Calculated properties

formula; system; method; remark; ground-state Hf partial charge from intrinsic atomic orbitals [e]
monoclinic HfO2(001) on amorphous SiO2; "Hf atom (bonded to 6 O at 1.90 to 2.24 Å and 1 H at 1.94 Å; bonded to the added H; 1.6 Å into the monoclinic HfO2 from the interface) at interstitial H (charge -1; 0.4 Å into the monoclinic HfO2 from the interface) in a stack"; HSE06 hybrid DFT; one small model of the interface; 1.41
a-HfO2/1L-WSe2 heterostructure; "Hf atom (bonded to 4 O at 1.94 to 2.16 Å, 1 H at 2.17 Å and 1 Se at 3.26 Å; bonded to the added H; 1.5 Å into the amorphous HfO2 from the interface) at an O vacancy with added H (charge +1; 1.9 Å into the amorphous HfO2 from the interface) in a stack"; HSE06 on HSE06+D3(BJ) geometries; one small model of the interface; 1.48
HfO2/SiO2 (IL)/Si(110); "Hf atom (bonded to 6 O at 1.98 to 2.28 Å; 3.4 Å from the defect's centre; 3.6 Å into the amorphous HfO2 from the SiO2/HfO2 interface nearest the channel's lower face) at an O vacancy (charge +2; 4.8 Å into the amorphous HfO2 from the SiO2/HfO2 interface nearest the channel's upper face) in a stack"; HSE06 hybrid DFT; "one small model of the interface; includes a wider rearrangement of the stack"; 1.63